Calculated properties

wurtzite aluminium nitride in No. 186, O_N-Ti_Al associate, charge +1, spin 1/2, about Cs symmetry, nucleus: Ti with 3 N at 1.94 to 2.07 Å and 1 O at 2.10 Å, part of the defect and with the most spin by HSE06 hybrid DFT (remark: transition-metal guests' couplings missed their lab check; much of the isotropic part may be the PAW potential's error; the orbital term is left out, and may be large) => principal titanium-47 hyperfine parameter closest to zero 16.3 MHz, ⁴⁷Ti principal hyperfine coupling constant (intermediate in magnitude) 33.3 MHz, principal value of A(⁴⁷Ti) with the largest magnitude 72.7 MHz, core contribution to A_iso(⁴⁷Ti) 56.5 MHz
amorphous Al2O3 with 7.2 OH per nm², N atom (in C12H31MoN4; bonded to H, 2 C and Mo; donating an H bond to O) of reacted Mo(NtBu)2(NMe2)2 (turned into C12H31MoN4 (with H from the slab, on O)), coverage 0.45 per nm² by HSE06 ΔSCF on r²SCAN+rVV10 geometries (remark: not checked against measurements; one small patch, and a learned potential made the glass; the surface is metastable, as it has a lower form; other products may be lower) => ΔE_B(N 1s) vs. N bonded to 2 C and Mo in gas-phase Mo(NtBu)2(NMe2)2 2.05 eV
NiCp2 adsorbed on Al-terminated Ni2Al3(10-11) by detailed balance with unit sticking on RPBE//rev-vdW-DF2 (remark: the same calculation in rev-vdW-DF2 missed its lab check on binding energies) => log10 k_des (s⁻¹) at 200 °C 9.7, log10 k_des (s⁻¹) at 300 °C 11.2, log10 k_des (s⁻¹) at 400 °C 12.2
tetragonal SrTiO3(001) surface with SrO termination, bare to begin with, plus 2.5 adsorbed HCl per nm², surface unit cell of 1.21 nm² by r²SCAN+rVV10 => back bonds broken per computational cell 0
hydrogen loss from adsorbed HCHO (HCHO* → HCO* + H*) on the Ru(0001) slab carrying 1.9 preadsorbed C5H4Me groups per nm², 1.59 nm² surface supercell by rev-vdW-DF2 (remark: this method missed its lab check on clean surfaces' barriers) => E_a from the adsorbed reactant 0.14 eV
aqueous [Pt(C10H12N2O8)]²⁻, square planar, singlet, ligand bound by 2 amine N and 2 carboxyl O; ligand, in any protonation state: ethylenediaminetetraacetate by ωB97M-V/SMD//B3LYP-D4 with no outer waters => IAO-derived charge on the platinum atom 0.79 e, intrinsic atomic orbital charge on the ethylenediaminetetraacetate ligand -2.79 e
Ag(111) (clean surface), ordered monolayer of the phosphonic acid C8H19O3P (R-PO(OH)2 → RPO3* + H2, R = octyl), 4.63 × 10¹⁴ molecules/cm², 1 per cell by rev-vdW-DF2 (remark: not checked against measurements) => ΔE_rxn per molecule (vs uncoated surface + gas, negative if favourable) -0.15 eV, area-normalised energy of reaction between the uncoated substrate and the vapour (negative when exothermic) -0.7 eV/nm², substrate workfunction (WF) before SAM deposition 4.77 eV
amorphous ternary oxide containing gallium and zinc in a mole ratio of 1 to 1, O atom (bonded to 2 Ga and 1 Zn; 2.47 Å from the defect) at an O vacancy holding two H (charge 0; as two H on metals; the missing O was bonded to 2 Ga and 1 Zn; nearest metals Ga at 1.8 Å, Ga at 1.9 Å, Zn at 2.4 Å, Zn at 2.6 Å and Ga at 3.4 Å) by LAK on r²SCAN geometries (remark: such values missed their lab check; a learned potential made the glass; includes a lasting rearrangement of the glass) => NQCC C_Q for ¹⁷O 3.92 MHz
single Ar atom inserted into amorphous W2N, averaged over cells by r2SCAN meta-GGA (remark: not checked against measurements; a site's energy may be too low, if the glass itself settled; a cell of the glass isn't fully settled; a most stable site has a host atom moved to another place, and a lower one may have been missed; a learned potential made the glass) => zero-point correction to the solution energy at the most stable site (from Ar gas) 0.04 eV
solid Cd2(C12H28NP2Se2)2(Me)2 (C12H28NP2Se2 has SMILES CC(C)P(=[Se])(N=P([Se-])(C(C)C)C(C)C)C(C)C), molecular solid, P-1, 1 f.u. per primitive cell by rev-vdW-DF2 (remark: this method missed its lab check on differences between like compounds; melting and decomposition are ignored; this method overstates metal-organics' vapor pressures, on average over tenfold; this functional's sublimation energies depend on the pseudopotentials) => log10 vapour pressure (Pa) at 25 °C -7.5, log10 vapour pressure (Pa) at 150 °C 0.0, log10 vapour pressure (Pa) at 200 °C 1.9, log10 vapour pressure (Pa) at 250 °C 3.4, temperature for a sublimation pressure of 1 Torr 480 K
W2C (tungsten hemicarbide) in No. 162, solute Au atoms, Δμ_i ≤ 0 and vacancy E_f ≥ 0 as the only bounds on the rich limits, no limits from other compounds by RPBE on r²SCAN geometries (remark: not checked against measurements) => activation energy for interstitial diffusion at equilibrium under W-rich conditions, referenced to the most stable site 4.80 eV, activation energy for interstitial diffusion at equilibrium under C-rich conditions, referenced to the most stable site 4.85 eV
amorphous ternary oxide containing indium and zinc in a mole ratio of 1 to 3, O atom (bonded to 3 In and 1 Zn; 2.89 Å from the defect) at an O vacancy with one H 2.5 Å away (charge -1; as H on metal; the missing O was bonded to 1 In and 3 Zn; the metals nearest to the vacant site are Zn at 1.5 Å, Zn at 1.7 Å, In at 2.1 Å, Zn at 2.1 Å and Zn at 3.1 Å) by HSE06 on r²SCAN geometries (remark: such values missed their lab check; a learned potential made the glass; it may ionize in a larger cell; metals trap two of the electrons, and in HSE06 such forms are almost never as stable as charge +1) => NQCC C_Q for ¹⁷O -2.88 MHz
Si(100)-(2×1)-H with singly H-terminated dimer atoms, reaction Si-H* + VCl4 → Si-VCl3* + HCl (ligand exchange on a hydrogen-ended surface), surface cell area 1.18 nm² by RPBE//r²SCAN+rVV10 (remark: not checked against measurements) => ΔE‡ (from the adsorbed state) 1.59 eV, E_TS relative to separated reactants 1.96 eV, E_a,rev (from adsorbed products) 0.34 eV, effective energy barrier including the desorption step (largest climb from any state to any later state) 1.96 eV
reaction MoCp(CO)2(NO)* → Mo(CO)2(NO)* + (Cp)* on Mo(110) precovered with 9.1 NH per nm², 1.75 nm² surface supercell by optB88-vdW//rev-vdW-DF2 (remark: the same calculation in rev-vdW-DF2 missed its lab check on clean surfaces' barriers; the layer has a lower arrangement that the search missed; the layer rearranges into a higher form than its reference, and a lower one may exist; a lower path may have been missed; DFT didn't follow the whole path) => E_a from the adsorbed reactant 4.00 eV, transition-state level on the energy profile, with the gas-phase reactant as zero -1.00 eV
amorphous ternary oxide containing gallium and zinc in a mole ratio of 2 to 1, Ga atom (neighbours O at 1.82, 1.86 and 1.91 Å; H at 1.61 Å; nearest metal Ga at 3.06 Å; 1.61 Å from the defect) at an O vacancy with one H 3.6 Å away (charge -1; as H on metal; the missing O was bonded to 2 Ga and 1 Zn; the metals nearest to the vacant site are Ga at 1.5 Å, Ga at 1.6 Å, Zn at 2.1 Å, Ga at 3.2 Å and Ga at 3.2 Å) by r2SCAN meta-GGA (remark: not checked against measurements; a learned potential made the glass; metals trap two of the electrons; includes a lasting rearrangement of the glass; without the cell's charged background, about 0.2 eV higher per unit of positive charge; with the core hole its sign may differ) => initial-state Ga 1s core-level binding energy shift relative to the Ga average in the defect-free film 0.36 eV, initial-state chemical shift of the Ga 1s XPS binding energy from the same atom's defect-free value 0.24 eV
C in Fd-3m, Al on C's site next to interstitial H, net spin 0 μB at charge 0 and 1 μB at charge -1 by HISS (remark: the pair isn't bound at some charges) => total mass-weighted distortion ΔQ (0/-1) 2.74 amu^½ Å, largest single-atom relaxation between charge states 0 and -1 1.09 Å
the reaction N2O* → N2* + O* on Rh(111) precovered with 9.9 O per nm², 1.01 nm² cell by optB88-vdW//rev-vdW-DF2 (remark: the same calculation in rev-vdW-DF2 missed its lab check on clean surfaces' barriers; the barrier may be far too high, as the path may not begin at the reactant's lowest pose; the layer rearranges into a higher form than its reference, and a lower one may exist; the search may have missed a lower arrangement of the layer) => E_a from the adsorbed reactant 1.07 eV, transition-state level on the energy profile, with the gas-phase reactant as zero 0.77 eV
Si-Si scission by HF2⁻(aq) (Si model cluster: Si(SiH3)F2-SiH3), +1 explicit H2O, [etchant] = 1 M, associative route by ωB97M-V/C-PCM//B3LYP-D4 (remark: this method missed its lab check; with so few waters the barrier may be far off) => free energy of activation ΔG_act (25 °C, max. rise from reactants or any prior minimum) 54.2 kJ/mol, log10(k_Eyring/s⁻¹) per bond at 25 °C with 1 mol/L etchant 3.3
adsorbate-free Co (0001) facet, Cl atom (bonded to 3 Co of the surface) of adsorbed atomic Cl, surface coverage 1.19 nm⁻² by PBEsol ΔSCF on r²SCAN+rVV10 geometries (remark: not checked against measurements) => Cl 2p3/2 binding energy shift relative to Cl bonded to H in gas-phase HCl (work function of the adsorbate-free surface added) -3.52 eV
dissociation of adsorbed Hf(NH)F into adsorbed HfNF and H on the Hf/N-terminated HfN(100) surface by rev-vdW-DF2 (remark: the barrier may be too low, as DFT didn't follow the whole path) => transition-state N–H bond length for the bond being broken 1.50 Å, TS imaginary mode frequency with a frozen slab (absolute value) 1256 cm^-1, net atomic Bader charges summed over the adsorbate in the transition state -0.83 e, ZPE correction to E_a,fwd -0.12 eV
GaN (P63mc) with Cl on 1.39% of the N sites (6.1×10²⁰ cm⁻³), periodic array of neutral dopants, at the undoped r2SCAN lattice, no spin-orbit coupling by r2SCAN meta-GGA (remark: the same calculation in HSE06 missed its lab check) => BM shift (undoped host, RBA, same electron density n) 1.526 eV, m*_opt (undoped host, rigid bands, same electron concentration) 0.463 m_e, bare plasma energy for the same number of electrons in the rigid bands of the undoped host 1.91 eV
IrSi in Pnma, Mo on Si's site by r2SCAN meta-GGA (remark: not checked against measurements) => solution energy of Mo relative to bulk Mo and bulk Si 2.52 eV
Zr2Al2O7 with an amorphous structure, one Ar atom, at one cell's bottleneck, in a ring of 4 Al, 1 Zr and 5 O atoms, centred 2.17 Å from the nearest atom of the undisturbed glass, closest contact Ar to O 2.39 Å, at the transition state by r²SCAN+rVV10 (remark: a learned potential made the glass; bonds of the glass change; a lower path may be missing) => Bader charge on Ar -0.08 e, Δr_max of the host atoms 0.93 Å, deformation energy of the glass 2.34 eV
Pb adatom on free-standing 1L 1H-WSe2 with a V_W + 3V_Se defect complex of adjacent sites, cut from the upper face, at the top of the penetration barrier by r²SCAN+rVV10 => energy cost of deforming the sheet 2.30 eV